Simulation summary

1. Cu2Bi2O5 (No. 45): r2SCAN+rVV10 V/N 13.2 Å^3/atom
2. InBi2O2S2Cl (No. 107): r2SCAN+rVV10 V/N 19.2 Å^3/atom
3. MnTiSc3P5 (No. 6): r2SCAN+rVV10 V/N 17.4 Å^3/atom
4. SnSr2C3 (No. 2): r2SCAN+rVV10 V/N 22.7 Å^3/atom
5. AgPd3Ge (No. 2): r2SCAN V/N 15.7 Å^3/atom
6. AlHfBa (No. 59): r2SCAN V/N 34.4 Å^3/atom
7. AlMn3LaN4 (No. 84): HSE06 V/N 12.5 Å^3/atom
8. sodium tetrathiotantalate (No. 114): r2SCANh V/N 23.1 Å^3/atom